- Si_Al point defect close to the interface of amorphous Al<sub>2</sub>O<sub>3</sub> on amorphous SiO<sub>2</sub>, 4.9 Å into the amorphous Al2O3 from interface 2, at a site bonded to 5 O: HISS (remark: one site in one model; shallow levels aren't counted; includes a wider rearrangement of the stack) stable charge state at the a-Al<sub>2</sub>O<sub>3</sub> VBM 3 e, stable charge q with the Fermi energy at the amorphous Al<sub>2</sub>O<sub>3</sub> conduction-band edge -1 e